Computed values

PBEsol gives BaSnCl₄ (P4/mmm, No. 123) a mean atomic volume of 28.9 Å³/atom.

r2SCAN gives Ga6AlAsSb6 (R3m) (-2% biaxial strain in the (0001) plane) a mean atomic volume of 27.2 Å³/atom.

PET-OMat-S (machine-learned potential) predicts that UCuAs₂ (P4/nmm, No. 129) has a mean atomic volume of 18.8 Å³/atom.

r2SCAN predicts that HfZr₃GeO₁₀ (R3m, No. 160) has a mean atomic volume of 10.5 Å³/atom.